Cd5SeS4 (space group R3m) by hybrid DFT (HSE06) (remark: or more) => largest principal hole effective mass (HSE06) 50 m0